{"formula": "dissociation of WO2* into WO* and O* on the Si-terminated (112) surface of tetragonal WSi2 precovered with 16.9 Si/nm²", "case": "1.24 nm² cell", "xc": "RPBE//rev-vdW-DF2", "remark": "the surface itself rearranges; the layer rearranges into a lower form than its reference; the layer has a lower arrangement that the search missed; the top lies below the separated reactants or products", "ETS − E(separately adsorbed products) [eV]": 1.15}